DFT results

Compound, Symmetry, System, Theory, Remark, on-site force constant of W along the softest direction [eV/Å²], Intermediate principal value of the onsite force-constant tensor Φii of the tungsten atom [eV/Å²], on-site IFC of W (stiffest axis) [eV/Å²]
alpha-gallium oxide, "R-3c, #167", "W dopant on a Ga site, in the q = +3 charge state", DFT-HSE06, -, 40.5, 47.5, 47.5
zinc-blende GeSi, F-43m, "W on Si's site, ordered model, charge -1, 1 unpaired electron", DFT-HSE06, "from a small supercell, whose images affect the defect strongly; the force constants are rough", 17.6, 19.8, 19.8